First-principles data

At the r2SCAN level, a P1 Pd4(100) slab (space group Cmmm, No. 65) shows a surface energy σ of 1.41 J/m².